{"compound": "ordered Cd₀.₂₅Zn₀.₇₅S", "space_group": "P-43m", "method": "r2SCAN", "calculated density [g/cm^3]": 4.34, "energy above the convex hull of competing phases [meV atom⁻¹]": 18, "cohesive energy of the solid [eV atom⁻¹]": 3.07}
{"compound": "K3BAs2", "space_group": "C2/c", "lab value": "density 2.464 g/cm³ (monoclinic, calculated from X-ray cell)", "method": "r2SCAN", "calculated density [g/cm^3]": 2.48, "energy above the convex hull of competing phases [meV atom⁻¹]": -27, "cohesive energy of the solid [eV atom⁻¹]": 2.92}
{"compound": "V2Ru2Ge", "space_group": "R-3m", "method": "r2SCAN", "calculated density [g/cm^3]": 9.44, "energy above the convex hull of competing phases [meV atom⁻¹]": 6, "cohesive energy of the solid [eV atom⁻¹]": 5.58, "Fermi-level density of states [per eV per atom]": 0.44}
{"compound": "La₂PbTe₄", "space_group": "C2/m", "method": "r2SCAN+rVV10", "calculated density [g/cm^3]": 5.95, "energy above the convex hull of competing phases [meV atom⁻¹]": 113, "cohesive energy of the solid [eV atom⁻¹]": 4.46}
{"compound": "chalcopyrite CuTlS₂", "space_group": "I-42d", "lab value": "density 6.32 g/cm³ (chalcopyrite)", "method": "r2SCAN+rVV10", "calculated density [g/cm^3]": 6.28, "energy above the convex hull of competing phases [meV atom⁻¹]": 3, "cohesive energy of the solid [eV atom⁻¹]": 3.47, "Fermi-level density of states [per eV per atom]": 0.02}
{"compound": "In₅Se₅Br", "space_group": "P2₁/m", "system": "non-spin-polarized", "method": "r2SCAN+rVV10", "calculated density [g/cm^3]": 5.91, "cohesive energy of the solid [eV atom⁻¹]": 3.24}
{"compound": "SnCu₃", "space_group": "P6₃/mmc", "lab value": "SnCu3 (phase not stated): density 8.9 g/cm³ (298 K)", "method": "r2SCAN", "calculated density [g/cm^3]": 9.15, "energy above the convex hull of competing phases [meV atom⁻¹]": 26, "cohesive energy of the solid [eV atom⁻¹]": 3.71, "Fermi-level density of states [per eV per atom]": 0.24}
{"compound": "ordered Mg₀.₂₅Zn₀.₇₅O", "space_group": "P3m1", "method": "r2SCAN", "calculated density [g/cm^3]": 4.99, "energy above the convex hull of competing phases [meV atom⁻¹]": 27, "cohesive energy of the solid [eV atom⁻¹]": 4.11}